LiSr2NTe in #123 by HSE06 => mean electron mass 0.27 electron masses
Cs2HfBrI5 in #107 by PBEsol (remark: doubtful) => mean electron mass 0.94 electron masses
ordered GaTe0.5Se0.25S0.25 in #160 by N12 => mean electron mass 0.16 electron masses
BeHg3S4 in #121 by TASK => mean electron mass 0.16 electron masses
Sr2BiInS5 in Cmc21 by SG4 => mean electron mass 0.28 electron masses
BaSrZrPdO6 in F-43m by LDA (remark: doubtful) => mean electron mass 0.38 electron masses
Cs4AuHCl2 in #10 by PBEsol => mean electron mass 0.49 electron masses
ordered RbKAgAs0.5P0.5 in #6 by r2SCAN+rVV10 => mean electron mass 0.39 electron masses